The V_La^{0} defect in InLaPd (No. 157) (supercell of 27 atoms) was studied in HSE06, where its density of electronic states g(E) within roughly 0.4 eV on either side of the Fermi level equals 0.577 states/eV per atom.
Ca4CoMnO12Ta2 (No. 2) was studied in r2SCAN, where its density of electronic states g(E) within roughly 0.4 eV on either side of the Fermi level equals 0.167 states/eV per atom, its spin polarisation of the electronic states near the Fermi level equals -45.19 % and its highest spin moment of any atom equals 2.976 μ_B.
Within MS-B86bl, Nb substituting for W (next to 3 Ge and 7 Si) in W3GeSi5 (Fmm2) (16.7% Nb) is found to have a density of electronic states g(E) within roughly 0.4 eV on either side of the Fermi level of 0.214 states/eV per atom.
A neutral Ge vacancy in SrMgZn2Ge2 (P-3m1) (24-atom cell) was studied in HISS, where its density of electronic states g(E) within roughly 0.4 eV on either side of the Fermi level equals 0.172 states/eV per atom.
The V_C^{0} defect in AlC4Ti8 (No. 87) (supercell of 26 atoms) was studied in r2SCAN, where its density of electronic states g(E) within roughly 0.4 eV on either side of the Fermi level equals 0.654 states/eV per atom.
Within r2SCAN, Mn substituting for Ni (next to 2 In, 8 Ni and 2 Ta) in TaNi6In (P4/mmm) (1 in 24) is found to have a density of electronic states g(E) within roughly 0.4 eV on either side of the Fermi level of 0.422 states/eV per atom, a spin polarisation of the electronic states near the Fermi level of -19.88 %, a total magnetic moment per cell of 3.555 μ_B and a highest spin moment of any atom of 3.535 μ_B.
Cd substituting for Sr in infinite-layer SrCuO2 (P4/mmm) (1 in 8) was studied in r2SCAN, where its density of electronic states g(E) within roughly 0.4 eV on either side of the Fermi level equals 0.176 states/eV per atom.
TaTi15N8 (Imm2) was studied in r2SCAN+SOC, where its density of electronic states g(E) within roughly 0.4 eV on either side of the Fermi level equals 0.459 states/eV per atom.